| crystal | system | functional | remark | result |
|---|---|---|---|---|
| amorphous 2:1:1 indium-gallium-zinc oxide | Zn atom (neighbours O at 1.90, 1.92 and 2.15 Å; H at 1.70 Å; nearest metal In at 2.88 Å; 1.7 Å from the defect) at an O vacancy holding one H (charge -1; as H on metal; the missing O was bonded to 3 In and 1 Zn; nearest metals Zn at 1.7 Å, In at 1.9 Å, In at 2.0 Å, In at 2.4 Å and Ga at 3.7 Å) | r²SCAN | such values missed their lab check; a learned potential made the glass; it may ionize in a larger cell; metals trap two of the electrons, and in HSE06 such forms are almost never as stable as charge +1 | nuclear quadrupole coupling constant C_Q of ⁶⁷Zn 30.7 MHz; quadrupole asymmetry parameter η 0.68 |
| gallium zinc oxide (amorphous, 1 Ga per 1 Zn) | Zn atom (bonded to 4 O; 3.64 Å from the defect) at interstitial H (charge -1; as H on metal; nearest metals Zn at 1.6 Å, Zn at 1.7 Å, Ga at 2.8 Å, Ga at 3.3 Å and Zn at 3.4 Å) | LAK on r²SCAN geometries | such values missed their lab check; a learned potential made the glass; usually not the lowest form at this charge; includes a lasting rearrangement of the glass | nuclear quadrupole coupling constant C_Q of ⁶⁷Zn 20.6 MHz |
| amorphous Ga-Zn oxide (Ga:Zn = 1:5) | Zn atom (bonded to 4 O; 2.86 Å from the defect) at interstitial H (charge +1; as a hydroxyl; nearest metals Zn at 2.3 Å, Zn at 2.3 Å, Zn at 2.4 Å, Zn at 2.6 Å and Zn at 2.9 Å) | r²SCAN | such values missed their lab check; a learned potential made the glass | nuclear quadrupole coupling constant C_Q of ⁶⁷Zn -15.1 MHz; quadrupole asymmetry parameter η 0.30 |
| gallium zinc oxide (amorphous, 1 Ga per 2 Zn) | Zn atom (bonded to 5 O; 4.00 Å from the defect) at an O vacancy (charge 0; the missing O was bonded to 1 Ga and 2 Zn; nearest metals Zn at 1.3 Å, Ga at 1.6 Å, Zn at 2.2 Å, Zn at 3.4 Å and Ga at 3.4 Å) | HSE06 on r²SCAN geometries | such values missed their lab check; a learned potential made the glass | nuclear quadrupole coupling constant C_Q of ⁶⁷Zn -20.3 MHz |
| amorphous 3:1:1 indium-gallium-zinc oxide | Zn atom (bonded to 4 O; 2.68 Å from the defect) at interstitial H (charge +1; as a hydroxyl; nearest metals Ga at 2.4 Å, Zn at 2.4 Å, Zn at 2.7 Å, In at 3.0 Å and In at 3.2 Å) | LAK on r²SCAN geometries | such values missed their lab check; a learned potential made the glass; the sign means little, as η is near 1 | nuclear quadrupole coupling constant C_Q of ⁶⁷Zn -27.9 MHz |
| indium zinc oxide (amorphous, 1 In per 2 Zn) | Zn atom (bonded to 4 O; 3.43 Å from the defect) at an O vacancy (charge 0; the missing O was bonded to 4 Zn; nearest metals Zn at 1.6 Å, Zn at 1.7 Å, Zn at 1.8 Å, Zn at 2.4 Å and Zn at 3.4 Å) | HSE06 on r²SCAN geometries | such values missed their lab check; a learned potential made the glass | nuclear quadrupole coupling constant C_Q of ⁶⁷Zn -25.0 MHz |
| gallium zinc oxide (amorphous, 2 Ga per 1 Zn) | Zn atom (bonded to 4 O at 1.89 to 2.03 Å), quenched, defect-free, sample ID 5 | HSE06 on r²SCAN geometries | such values missed their lab check; a learned potential made the glass | nuclear quadrupole coupling constant C_Q of ⁶⁷Zn -23.5 MHz |
| indium zinc oxide (amorphous, 1 In per 5 Zn) | Zn atom (neighbours O at 1.87, 1.94, 1.95 and 2.41 Å; nearest metal Zn at 2.58 Å; 2.34 Å from the defect) at an O vacancy (charge +2; the missing O was bonded to 1 In and 3 Zn; nearest metals Zn at 2.2 Å, In at 2.3 Å, Zn at 2.3 Å, Zn at 2.5 Å and Zn at 3.3 Å) | r²SCAN | such values missed their lab check; a learned potential made the glass | nuclear quadrupole coupling constant C_Q of ⁶⁷Zn 42.0 MHz; quadrupole asymmetry parameter η 0.66 |
| InGaZnO4 (amorphous, low density, 5.24 g/cm³) | Zn atom (bonded to 4 O; 3.09 Å from the defect) at interstitial H (charge +1; as a hydroxyl; nearest metals Zn at 2.5 Å, In at 2.7 Å, Zn at 3.0 Å, Zn at 3.1 Å and Ga at 3.4 Å) | r²SCAN | such values missed their lab check; a learned potential made the glass; includes a lasting rearrangement of the glass | nuclear quadrupole coupling constant C_Q of ⁶⁷Zn 25.1 MHz; quadrupole asymmetry parameter η 0.53 |
| gallium zinc oxide (amorphous, 5 Ga per 1 Zn) | Zn atom (bonded to 5 O at 1.95 to 2.33 Å), quenched, defect-free, sample ID 4 | r²SCAN | such values missed their lab check; a learned potential made the glass; the sign means little, as η is near 1 | nuclear quadrupole coupling constant C_Q of ⁶⁷Zn -13.0 MHz; quadrupole asymmetry parameter η 0.96 |
| amorphous 5:1:6 indium-gallium-zinc oxide | Zn atom (bonded to 4 O; 2.75 Å from the defect) at interstitial H (charge +1; as a hydroxyl; nearest metals Zn at 2.4 Å, Ga at 2.6 Å, Zn at 2.6 Å, Zn at 2.7 Å and In at 2.8 Å) | HSE06 on r²SCAN geometries | such values missed their lab check; a learned potential made the glass | nuclear quadrupole coupling constant C_Q of ⁶⁷Zn 21.4 MHz |
| indium zinc oxide (amorphous, 1 In per 1 Zn) | Zn atom (bonded to 4 O; 3.77 Å from the defect) at an O vacancy (charge 0; the missing O was bonded to 3 In; nearest metals In at 2.0 Å, In at 2.3 Å, In at 2.6 Å, Zn at 3.2 Å and Zn at 3.3 Å) | r²SCAN | such values missed their lab check; a learned potential made the glass; it may ionize in a larger cell | nuclear quadrupole coupling constant C_Q of ⁶⁷Zn 20.6 MHz; quadrupole asymmetry parameter η 0.61 |
| amorphous 5:1:3 indium-gallium-zinc oxide | Zn atom (bonded to 4 O at 1.90 to 1.99 Å), quenched, defect-free, sample ID 6 | r²SCAN | such values missed their lab check; a learned potential made the glass | nuclear quadrupole coupling constant C_Q of ⁶⁷Zn -16.0 MHz; quadrupole asymmetry parameter η 0.57 |
| amorphous 1:2:1 indium-gallium-zinc oxide | Zn atom (bonded to 4 O; 2.41 Å from the defect) at interstitial H (charge -1; as H on metal; nearest metals Zn at 1.7 Å, Ga at 1.9 Å, Zn at 2.4 Å, Ga at 2.5 Å and In at 3.4 Å) | LAK on r²SCAN geometries | such values missed their lab check; a learned potential made the glass; usually not the lowest form at this charge | nuclear quadrupole coupling constant C_Q of ⁶⁷Zn -16.8 MHz |
| indium zinc oxide (amorphous, 1 In per 3 Zn) | Zn atom (bonded to 5 O; 3.64 Å from the defect) at interstitial H (charge -1; as H on metal; nearest metals Zn at 1.6 Å, Zn at 1.7 Å, Zn at 2.7 Å, In at 2.9 Å and Zn at 3.2 Å) | r²SCAN | such values missed their lab check; a learned potential made the glass; usually not the lowest form at this charge; includes a lasting rearrangement of the glass | nuclear quadrupole coupling constant C_Q of ⁶⁷Zn 28.7 MHz; quadrupole asymmetry parameter η 0.54 |
| amorphous In-Zn oxide (In:Zn = 2:1) | Zn atom (bonded to 4 O; 3.67 Å from the defect) at an O vacancy holding two H (charge 0; as two H on metals; the missing O was bonded to 3 In and 1 Zn; nearest metals In at 2.0 Å, In at 2.1 Å, In at 2.4 Å, Zn at 2.7 Å and In at 3.3 Å) | LAK on r²SCAN geometries | such values missed their lab check; a learned potential made the glass | nuclear quadrupole coupling constant C_Q of ⁶⁷Zn 24.2 MHz |
| amorphous 2:1:2 indium-gallium-zinc oxide | Zn atom (bonded to 4 O; 3.80 Å from the defect) at an O vacancy (charge +2; the missing O was bonded to 2 In and 1 Zn; nearest metals In at 1.7 Å, In at 2.4 Å, Zn at 2.8 Å, Ga at 3.1 Å and Zn at 3.5 Å) | HSE06 on r²SCAN geometries | such values missed their lab check; a learned potential made the glass | nuclear quadrupole coupling constant C_Q of ⁶⁷Zn -17.8 MHz |
| amorphous 2:1:3 indium-gallium-zinc oxide | Zn atom (neighbours O at 1.97, 2.02 and 2.04 Å; H at 1.70 Å; nearest metal Zn at 2.99 Å; 1.7 Å from the defect) at two interstitial H from a split H2 (charge 0; as one H on metal and a hydroxyl; the metals nearest to either H are Zn at 1.7 Å, Zn at 1.8 Å, Zn at 2.2 Å, In at 2.6 Å and In at 2.8 Å) | HSE06 on r²SCAN geometries | such values missed their lab check; a learned potential made the glass | nuclear quadrupole coupling constant C_Q of ⁶⁷Zn -8.4 MHz; quadrupole asymmetry parameter η 0.64 |
| amorphous 4:1:1 indium-gallium-zinc oxide | Zn atom (bonded to 5 O; to 4 O without the defect; 3.35 Å from the defect) at interstitial H (charge -1; as a hydroxyl; nearest metals Zn at 2.4 Å, In at 2.7 Å, In at 3.1 Å, Ga at 3.1 Å and Ga at 3.2 Å) | LAK on r²SCAN geometries | such values missed their lab check; a learned potential made the glass; it may ionize in a larger cell; metals trap two of the electrons, and in HSE06 such forms are almost never as stable as charge +1; includes a lasting rearrangement of the glass | nuclear quadrupole coupling constant C_Q of ⁶⁷Zn 16.3 MHz |
| amorphous 1:3:6 indium-gallium-zinc oxide | Zn atom (bonded to 4 O at 1.92 to 2.02 Å), quenched, defect-free, sample ID 5 | r²SCAN | such values missed their lab check; a learned potential made the glass | nuclear quadrupole coupling constant C_Q of ⁶⁷Zn 23.7 MHz; quadrupole asymmetry parameter η 0.28 |
| amorphous 1:1:4 indium-gallium-zinc oxide | Zn atom (bonded to 4 O; 3.69 Å from the defect) at interstitial H (charge -1; as a hydroxyl; nearest metals Zn at 2.3 Å, Zn at 2.5 Å, Zn at 2.5 Å, Zn at 2.6 Å and Zn at 2.9 Å) | HSE06 on r²SCAN geometries | such values missed their lab check; a learned potential made the glass; metals trap two of the electrons, and in HSE06 such forms are almost never as stable as charge +1; includes a lasting rearrangement of the glass | nuclear quadrupole coupling constant C_Q of ⁶⁷Zn 8.0 MHz |